{"formula": "initially bare α-Al2O3(0001), then modified (O replaced by 2 Cl: 2.9 per nm²)", "case": "recoil ejection of AlCl from the surface, kick along the outward normal to the group fragment of 1 Al and 1 Cl as a whole with ligands that it shared with its neighbours, which has 3 Al-O and 1 Cl-Al bonds to the surface and whose Al lies 2.31 Å below the highest atom, 1.37 nm² cell at 0 K", "xc": "r2SCAN molecular dynamics", "remark": "not checked against measurements; it's so stretched that it may come apart", "outward kinetic energy left to the fragment of 1 Al and 1 Cl once it has escaped (estimated after a recoil of 22.56 eV) [eV]": 4.34}